formula  space group  system  method  average volume per atom [Å^3/atom]
InGa3S4  P3m1, No. 156  +1% biaxial strain in the (0001) plane  rev-vdW-DF2  23.3
HfWO5  I4mm, No. 107  -  PW91  19.6
In2PAs  P-4m2, No. 115  -  GFN1-xTB (tight binding)  27.2
TiMo3N4  P2/m, No. 10  -0.8% biaxial strain in the (100) plane  PBEsol  9.6